Computed values

rev-vdW-DF2 gives the band of the bend of OH bonded to Si (the highest in wavenumber of 3 such; one mode per cell) at the reacting site before the step O-H* + Si(nPr)(OMe)3 → O-Si(OMe)3* + C3H8 on amorphous SiO₂ surface carrying 4.1 × 10¹⁴ OH/cm² (slab model with a cell area of 1.5 nm²) (remark: such values missed their lab check in r2SCAN+rVV10; one small patch, and a learned potential made the glass) a harmonic wavenumber of 1143 cm-1. r²SCAN+rVV10 gives the band of the bend of OH bonded to Ga and In (mixed with the torsion of OH bonded to Si; bend of OH bonded to two Zn; the 3rd highest in wavenumber of 5 such; 2 modes per cell) at the reacting site after the step O-SiH2(NEt2)* + H2O → O-SiH2(OH)* + HNEt2 (earlier: SiH2(NEt2)2 binds at O-H and loses NEt2 as HNEt2) on amorphous InGaZnO₄ surface carrying 6.9 × 10¹⁴ OH/cm² (slab model with a cell area of 1.2 nm²) (remark: such values missed their lab check in r2SCAN+rVV10; one small patch, and a learned potential made the glass; the product may have lower forms) a harmonic wavenumber (intensity-weighted mean) of 864 cm-1 and a harmonic wavenumber with D in place of H of 647 cm-1. RPBE at r²SCAN's lattice predicts that the F-Ca pair (Fᵢ–Ca_Ga) in alpha-GaN (charge -2, Cs symmetry, local vibrational mode: the 2nd highest of 8 found about its light atoms, mostly of atoms other than the defect's F) (remark: further local modes may be missing) has a harmonic wavenumber of 785 cm-1. rev-vdW-DF2 predicts that the band of the C-C stretch of CH bonded to two C and W (mixed with the bend of CH bonded to two C and W; the higher in wavenumber of 2 such; 2 modes per cell) at the reacting site after the step RuCp2 → Ru(C5H5)* + C5H5* on clean (110) surface of tungsten (slab model with a cell area of 1.1 nm²) (remark: such values missed their lab check in r2SCAN+rVV10; the product may have lower forms) has a harmonic wavenumber (intensity-weighted mean) of 1198 cm-1. r²SCAN+rVV10 gives the band of the antisymmetric Al-C stretch of CH3 bonded to Al (one mode per cell) at the reacting site after the step Si-H* + AlMe3 → Si-AlMe2* + CH4 on 2×1-reconstructed (100) face of silicon with one hydrogen atom chemisorbed on every dimer atom (slab model with a cell area of 1.2 nm²) (remark: the product may have lower forms) a harmonic wavenumber of 699 cm-1 and a harmonic wavenumber with D in place of H of 644 cm-1. r²SCAN+rVV10 predicts that the band of the C-O stretch of O bonded to C and Ru (the higher in wavenumber of 2 such; one mode per cell) at the reacting site before the step W(CO)5* → W(CO)4* + CO* (earlier: W(CO)6 dissociates at its bond to CO) on bare Ru(0001) (1.0 nm² cell) (remark: such values missed their lab check in r2SCAN+rVV10) has a harmonic wavenumber of 1564 cm-1. PBEsol gives the band of the O-H stretch of OH bonded to Hf (one mode per cell) at the reacting site before the step O-H* + O-Hf(OH)3* → (O)2Hf(OH)2* + H2O (earlier: HfCl4 binds at O-H and loses Cl as HCl, then H2O replaces the grafted group's Cl with OH, releasing HCl (three times)) on hydroxylated monoclinic HfO₂(-111) with terminal and bridging OH densities of 2.3 and 2.3 nm⁻² respectively (slab model with a cell area of 1.3 nm²) (remark: such values missed their lab check in r2SCAN+rVV10) a harmonic wavenumber of 3844 cm-1. rev-vdW-DF2 predicts that the band of the bend of NH bonded to two Si (2 modes per cell) at the reacting site before the step N-H* + Hf(NMe2)4 → N-Hf(NMe2)3* + HNMe2 on (10-10) surface of β-Si₃N₄ bearing 4.5 NH₂ and 4.5 NH per square nanometer (slab model with a cell area of 1.3 nm²) (remark: such values missed their lab check in r2SCAN+rVV10) has a harmonic wavenumber (intensity-weighted mean) of 1139 cm-1.